First-principles data

We ran SOGGA on Ti4C2PSe(11-20) surface (space group P-6m2) (d_slab = 8.0 Å) and found that its density of states N(E) averaged over approximately EF ± 0.2 eV is 0.475 states/eV per atom.

When RuRh3(100) surface (space group I4/mmm) (d_slab = 9.4 Å) is calculated with DFT (PBEsol) (remark: doubtful), the density of states N(E) averaged over approximately EF ± 0.2 eV is 1.284 states/eV per atom.

We ran r2SCAN+rVV10 on Ni2CuAl2(11-20) surface (space group P3m1) (d_slab = 4.0 Å) (remark: doubtful) and found that its density of states N(E) averaged over approximately EF ± 0.2 eV is 0.588 states/eV per atom.

When CoPd (space group P-6m2) is calculated with r2SCAN meta-GGA, the density of states N(E) averaged over approximately EF ± 0.2 eV is 0.849 states/eV per atom, the spin polarization near the Fermi level is -68.85 % and the maximum spin magnetic moment on a single atom is 2.224 μB. In experiments on CoPd (phase not stated), the ordered moment is 2 μB (for Co, neutron diffraction).

When HfPd3Al2(10-10) surface (space group P-3m1) (d_slab = 11.5 Å) is calculated with HSE06 hybrid DFT, the density of states N(E) averaged over approximately EF ± 0.2 eV is 0.364 states/eV per atom.

When Zr4AlC2Sb (space group P-6m2) is calculated with r2SCAN+SOC, the density of states N(E) averaged over approximately EF ± 0.2 eV is 0.360 states/eV per atom.

When CoGa2(001) surface (space group Cmcm) (d_slab = 22.4 Å) is calculated with HSE06 hybrid DFT, the density of states N(E) averaged over approximately EF ± 0.2 eV is 0.256 states/eV per atom.

When InSn5(010) surface (space group Cmmm) (d_slab = 14.4 Å) is calculated with r2SCAN meta-GGA (remark: doubtful), the density of states N(E) averaged over approximately EF ± 0.2 eV is 0.447 states/eV per atom.

We ran HSE06 hybrid DFT on InBi3Te4(100) surface (space group I4/mmm) (d_slab = 12.8 Å) (remark: doubtful) and found that its density of states N(E) averaged over approximately EF ± 0.2 eV is 0.415 states/eV per atom.

When SrCa3Zn(010) surface (space group Cm) (d_slab = 8.2 Å) is calculated with HSE12s, the density of states N(E) averaged over approximately EF ± 0.2 eV is 1.086 states/eV per atom.

We ran DFT (PBEsol) on WCuAl (space group P3_112) and found that its density of states N(E) averaged over approximately EF ± 0.2 eV is 0.627 states/eV per atom, its c11 is 223.3 GPa, its c12 is 163.4 GPa, its c13 is 129.6 GPa, its c33 is 334.3 GPa and its c44 is 67.72 GPa.

When the (010) surface of Sr2CaGa2Ge2 (space group Immm) (11.6 Å film) is calculated with r2SCAN meta-GGA, the density of states N(E) averaged over approximately EF ± 0.2 eV is 0.329 states/eV per atom.

When Ru3Ir2NiAl2(110) surface (space group P4/mmm) (d_slab = 7.7 Å) is calculated with r2SCAN meta-GGA, the density of states N(E) averaged over approximately EF ± 0.2 eV is 1.004 states/eV per atom.

We ran r2SCAN meta-GGA on L12 Ni3Ge and found that its density of states N(E) averaged over approximately EF ± 0.2 eV is 0.582 states/eV per atom and its average band velocity magnitude at EF is 1.517 10⁵ m/s.

We ran r2SCAN meta-GGA on a (001) thin film of Ir6NiGa5 (t_film ≈ 13 Å, surface ∥ parent {110}_cubic, outermost Ga → Al) and found that its density of states N(E) averaged over approximately EF ± 0.2 eV is 0.423 states/eV per atom, its spin polarization near the Fermi level is -22.98 % and its maximum spin magnetic moment on a single atom is 1.038 μB.

When HfZrO(11-20) surface (space group P3m1) (d_slab = 8.1 Å) is calculated with WC, the density of states N(E) averaged over approximately EF ± 0.2 eV is 0.588 states/eV per atom.